According to r2SCAN+rVV10, the reaction Sr-O + H2 → Sr-H + H-O of one molecule with one Sr-O bond in a-SrTiO₃ (at one 2.55 Å bond picked for a low transition state, with the attacked Sr bonded to 8 O, and the leaving O to 2 Ti and 2 Sr at angles of 99°, 118° and 155° to the bond, at the transition state) (remark: a learned potential made the glass; other bonds change too; reducing the cations instead may be far more favourable; the attacked bond doesn't fully break) has an imaginary frequency (rest of the glass fixed) of 280 cm-1, a Sr–O distance for the scissile bond (attacked to departing atom) of 2.86 angstrom, an interatomic distance from the attacked Sr center to the attacking H of the reacting molecule of 2.49 angstrom, an internuclear distance r between the attacking and transferred H atoms of the molecule of 0.95 angstrom and an O(leaving)–H(transferred) distance of 1.28 angstrom.
At the r2SCAN+rVV10 level, the reaction Si-O + NH3 → Si-NH2 + H-O of one molecule with one Si-O bond in amorphous SiO_x network with stoichiometry x = 1.5 (represented by Si₄₄O₆₆) (at one 1.64 Å bond picked for a low transition state, with the attacked Si bonded to 3 O and 1 Si, and the leaving O to 2 Si at an angle of 141° to the bond, at the transition state) (remark: the glass is a bond-switching model) shows an imaginary frequency (rest of the glass fixed) of 563 cm-1, a Si–O distance for the scissile bond (attacked to departing atom) of 2.40 angstrom, an internuclear distance r between the attacked silicon and the nitrogen of the attacking molecule of 1.82 angstrom, a N(molecule)–H(transferred) distance of 1.21 angstrom and an O(leaving)–H(transferred) distance of 1.26 angstrom.